DFT results

PBEsol predicts that a Mn_Ni center (5-fold site) in La2Ni3IrGe4 (space group P-4m2, No. 115) (1 in every 12 substituted) has a lattice constant a of 4.157 Å, a lattice constant c of 9.889 Å, a mean distance from the doped site to its 5 nearest neighbours of 2.442 Å and a change in volume per atom of 0.545 %. SG4 predicts that a (110)-oriented BaTa2O6 surface (space group C2/m, No. 12) (d_slab = 14.3 Å) (remark: doubtful: it includes the strain energy of another functional's geometry) has a surface energy of 0.61 J/m2.